Calculated properties

gallium arsenide (GaAs), +6.75% shear deformation between [110] and [001] / DFT (PBEsol) / mean nearest-neighbor separation 2.433 angstrom / d_min(As–first shell) 2.433 angstrom / distance from As to its farthest first-shell neighbor 2.500 angstrom
gallium aluminum phosphide (Ga2AlP3) (space group I-4m2), biaxially strained by -2.4% in the (001) plane, cell otherwise fixed / HSE06@PBE / computed minimum direct energy gap 2.583 eV
nickel oxide (Ni3O4) (space group Fd-3m), +3.6% shear deformation between [001] and [110] / DFT (PBEsol) / mean nearest-neighbor separation 1.889 angstrom / d_min(O–first shell) 1.871 angstrom / distance from O to its farthest first-shell neighbor 1.932 angstrom
titanium tantalum carbide (Ti3Ta5C4) (space group P3m1), -1.5% strain applied along the [0001] axis / DFT (PBEsol) / average transverse strain 0.340 %
scandium titanium nitride (ScTiN2) (space group Pmmn), -2% strain applied along the [010] axis / DFT (PBE) / electronic density of states near the Fermi level (within about 0.2 eV) 0.295 states/eV per atom / strain energy E_s 6.277 meV/atom / applied uniaxial stress (σ > 0 for tension) -9.790 GPa
intermetallic V3Cr2Ga6 (space group Pmmn) / DFT (PBE) / formation energy from the elements -0.08 eV per atom
MgCd2ZnTe4 (space group P3m1) / DFT (PBE) / hole effective mass m_h* harmonically averaged over directions 0.244 m₀
TaNbO5 (space group Pmm2), +2% biaxial strain in the (001) plane / DFT (PBE) / hole effective mass m_h* harmonically averaged over directions 1.984 m₀ / strain energy E_s 10.96 meV/atom / average in-plane stress (σ_xx + σ_yy)/2 (tensile > 0) 7.100 GPa
niobium oxide (Nb2O5) (space group P2/m) / DFT (r2SCAN) (remark: doubtful) / hole effective mass m_h* harmonically averaged over directions 1.933 m₀
cubic perovskite SrHfO3 / PET-OMAD-S (machine-learned potential) / cell volume per atom 13.7 Å3/atom
hafnium titanium vanadium sulfide (HfTi2VS8) (space group Pmmm), +1% isotropic strain within the (100) plane / DFT (PBE) / net magnetic moment μ 0.07 μB/atom
4H-SiC (space group P63mc) / r2SCAN+D3(BJ) / ΔE (vs. R3m phase) -0.07 meV/atom
Ca2SSe (space group P-6m2) / DFT (PBEsol) / cell volume per atom 29.3 Å3/atom
Fe2P-type BaCl2 / DFT (PBEsol) (remark: without LO-TO splitting) / highest phonon wavenumber at q = 0 (without LO–TO splitting) 221 cm⁻¹
intermetallic TiNiCuAl (space group P4mm) / PET-OMat-S (machine-learned potential) / cell volume per atom 13.3 Å3/atom
intermetallic Fe2CoPd (space group Pmmm) / DFT (PBE) / electronic density of states near the Fermi level (within about 0.2 eV) 0.986 states/eV per atom / average v_F 2.905 10⁵ m/s / spin polarization around the Fermi energy -69.54 % / largest on-site spin moment 2.728 μB
BiSbSe2Te, sheet, +2.25% biaxial strain in its plane / PET-OMat-S+D3(BJ) (machine-learned potential) (remark: without LO-TO splitting) / highest phonon wavenumber at q = 0 (without LO–TO splitting) 179 cm⁻¹
Ge3C (space group P3m1) / PBE+D3(BJ) / computed bandgap 0.00 eV
intermetallic PtPb2 (space group P31m) / PET-MAD-S 1.6 (machine-learned potential) (remark: doubtful: it includes the strain energy of another functional's geometry) / formation energy from the elements -0.20 eV per atom
In2TeSe (space group R3m) / PBE+D3(BJ) / formation energy from the elements -0.37 eV per atom
Mo4S3Se4Te (space group Pm), -0.5% strain applied along the [010] axis / GFN1-xTB (tight binding) (remark: doubtful: it relaxed to a cell whose proportions differ from the given one's by over 8%) / computed bandgap 0.95 eV
Cs2LiIrC6N6 (space group Fm-3m), +3.6% isotropic strain within the (001) plane / DFT (PBEsol) / computed bandgap 5.25 eV
dysprosium cobalt nickel oxide (DyCo3Ni4O12) (space group Im-3) / PBE+U / formation energy from the elements -1.44 eV per atom
VO2(R), under uniaxial strain of +3% in the [100] direction, other dimensions fixed / DFT (LDA) / electronic density of states near the Fermi level (within about 0.2 eV) 0.688 states/eV per atom / spin polarization around the Fermi energy 47.78 % / largest on-site spin moment 0.856 μB